Simulation summary

crystal, symmetry, case, theory, remark, result
SiHI adsorbed on Si-terminated MnP-type RhSi(011) (axes b < a < c), -, -, rev-vdW-DF2, -, sum of net atomic Bader charges over the adsorbate 0.39 e; change in work function due to adsorption of one adsorbate per 1.58 nm² -0.14 eV; highest unscaled harmonic adsorbate frequency ω_max 2085 cm^-1
AlNi, Pm-3m, "unsupported (110) film with a thickness of 1.21 nm, made, 6 atomic planes, ordered array of 8.6 H adatoms per nm² on the upper surface, at 300 K, current flow in the [001] direction", PBEsol on rescaled r2SCAN geometries, not checked against measurements, G_ball/W 12.5 G₀/nm; Sharvin conductance per unit cross section GSh/A 0.798 ×10¹⁵ S/m²; (G_bal/A)/(G_bal/A)_bulk 0.802; σ/σ_bulk (same constant τ) 0.610; ballistic conductance relative to the clean film along the same crystal direction 0.798
gaseous MgH(OH)⁻, -, "doublet, anion of: hydrido(hydroxo)magnesium", ωB97X-D3(BJ), -, vibrational zero-point energy 0.441 eV
amorphous InGaZnO₄ (a-InGaZnO₄), -, "O atom (neighbours Ga at 1.90 Å (which has 4 O), In at 2.24 Å (5 O), In at 2.25 Å (6 O), In at 2.37 Å (5 O)), non-defective cell, melt-quench realization 3, spectrum broadened by 1 eV, photon energies calibrated using the experimental ZnO peak", r2SCAN with a full core hole, not checked against measurements; a learned potential made the glass, "O K-edge XANES peak height (absolute cross section, peak 1 of 3) 1.14 Mb; X-ray absorption cross-section σ at the 2nd of 3 O K-edge peaks 0.83 Mb; maximum cross-section of the 3rd of 3 peaks in the O K-edge absorption spectrum 0.33 Mb"
"EtCOOH adsorbed on hydroxylated monoclinic HfO2(-111), with 2.3 terminal OH and 2.3 bridging OH per nm²", -, "molecular adsorption, coverage 0.76 nm⁻²", r2SCAN+rVV10, "at best metastable, as a reacted form is lower in r2SCAN+rVV10", "shortest O-Hf bond length between adsorbate and surface 2.19 Å; d_min(H···O) of O-H···O hydrogen bonds, adsorbate H to acceptor 1.36 Å; largest O-H bond length change upon adsorption 0.122 Å; largest C-O bond length change upon adsorption -0.074 Å; largest change in C-C bond length on adsorption 0.015 Å"
C solute in an interstitial site of the asymmetric Σ17 (61.9°) (1 -5 5)/(-7 -1 1) grain boundary of bcc Mo, -, "number 1 of 64 candidate sites, most stable first, ranked by a machine-learned force field, solute areal density 0.71 nm⁻²", DFT-PBEsol, not checked against measurements, solute segregation energy with respect to the most stable solute site in bulk Mo (negative for attraction) -2.33 eV
AlHI₂(a) → AlHI(a) + I(a) on RhAl(110)-Al/Rh, -, -, harmonic transition-state theory on RPBE//rev-vdW-DF2, -, base-10 logarithm of the reactive sticking coefficient at 300 °C 0.0
bare Ru(0001), -, "reaction HfCpCl3 → C5H4Cl3Hf* + H* (by C-H scission; HfCpCl3 = trichloro(cyclopentadienyl)hafnium), 1.01 nm² cell", r2SCAN+rVV10, -, Bader charge on the reacting Ru atom in the transition state 0.10 e; Bader charge on the reacting C atom in the transition state -0.32 e; Bader charge on the reacting H atom in the transition state -0.03 e